formula; system; method; remark; net growth per cycle (GPC) of Rh at 200 °C [atoms/nm²]
two-step thermal ALD of Rh on Rh(111) (first CpRh(CH2=CHCH=CH2), then N2O); doses: 10 Pa for 2 s then 100 Pa for 10 s, with 5 s purges; a mean-field microkinetic model on optB88-vdW//rev-vdW-DF2 (worse than guessing on published processes); "this model missed its lab check; the precursor already loosens a ligand as it lands; the model has no sink for the precursor's carbon, so any that stays limits growth; self-limited growth, with solid C favoured"; 1.4